L21 NbRu<sub>2</sub>Al, tungsten-on-niobium substitution (WNb), 1 in 8 | OFR2 (remark: doubtful: it includes the strain energy of another functional's geometry) | substitution energy E<sub>sub</sub> 1.2 eV